Formula	System	Method	Remark	Result
SiF$_{3}$-SiH$_{3}$ + OH⁻ + N(CH$_{3}$)$_{4}$⁺ (aqueous Si–Si cleavage, Si cluster model)	3 additional explicit water molecules, 1 M preassociated etchant, associative pathway	r2SCAN-D4/SMD//B3LYP-D4	this method missed its lab check	Gibbs energy barrier at 25 °C (largest rise from the reactants or any minimum reached first) 72.2 kJ/mol; log10 of the Eyring rate per bond in s⁻¹ (25 °C, 1 mol/L of preassociated etchant) 0.2
polar orthorhombic (Pca21) ZrO2 with N on 3.12% of the anion sites and H on 3.12% of the anion sites	stress-free, Zr32O60N2H2 cell, uniform polarization reversal with the polar and spacer layers swapping roles	LDA	the same calculation in r2SCAN+rVV10 missed its lab check; real films switch at far lower fields	intrinsic coercive field from the path's steepest slope (forward) 10.0 MV/cm; intrinsic coercive field from the path's steepest slope (backward) 6.6 MV/cm